First-principles data

We ran CCSD(T)//ωB97X-D3(BJ) on gaseous Ca(OH) (name: hydroxocalcium) (remark: not checked against measurements) and found that its VIE is 5.56 eV, its IE_ad is 5.49 eV, its vertical electron affinity (VEA) is 0.86 eV, its adiabatic EA is 0.90 eV and its anion vertical detachment energy is 0.91 eV.